* [Co(CH2N5)(OH)(H2O)3]⁰(aq), trigonal bipyramidal, quartet, ligand bound by 1 ring N; ligand, in any protonation state: 5-aminotetrazolate: ωB97M-V/SMD//B3LYP-D4 with no outer waters Wiberg bond order of the Co–N(ring) bond 0.25, Wiberg bond index (WBI) between Co and the hydroxo ligand 0.40, lowest Co–OH2 Wiberg bond index 0.11, greatest Co–Ow Wiberg index among the water ligands 0.17